{"formula": "MgZnLa₄O₈", "sg": "Cmmm", "xc": "DFT-PBEsol", "remark": "doubtful: the cell and its end members may not have kept one structure", "energy of mixing ΔE_mix (reference states: MgLa₂O₄ and ZnLa₂O₄, both in space group I4/mmm) [meV atom⁻¹]": -0.116}